HSE gives ZnMgGe in P6<sub>3</sub>/mmc a softest optical mode frequency at q = 0 (negative if unstable) of -90.63 cm-1.
r²SCAN+rVV10 gives CrW<sub>2</sub>Te<sub>4</sub>Se<sub>2</sub> in P3m1 an electronic DOS in a window of about ±0.2 eV centered on the Fermi energy of 0.350 states/eV per atom, a spin polarization around the Fermi energy of 57.38 % and a highest spin magnetic moment among all atomic sites of 2.838 Bohr magnetons.
vdW-DF2 predicts that AlPdCaGe in R3m has a V/N of 22.5 Å3/atom.
HISS+SOC predicts that Ta4Ga3Al in Pmm2 (+0.5% uniaxial strain along [001]) has a computed band gap E<sub>g</sub> of 0.00 eV.